DFT results

Ti substituting for Si at the (114)[1-10] symmetric tilt grain boundary in C11b MoSi2, one solute atom per 0.81 nm² by RPBE (remark: not checked against measurements) -> solute segregation energy to the energetically preferred site from a substitutional site in bulk MoSi2 (negative if bound) -1.40 eV
S substituting for Si at the coincidence interface of tetragonal MoSi2(110) with Ti-terminated TiN(111), one solute atom per 0.71 nm², with TiN strained 0.9% and 0.6% to fit a 4:9 surface-cell match at 0.1° rotation by PBEsol (remark: not checked against measurements; an idealized interface, with no sites tried inside the TiN) -> solute segregation energy to the energetically preferred site from a substitutional site in bulk MoSi2 (negative if bound) -1.19 eV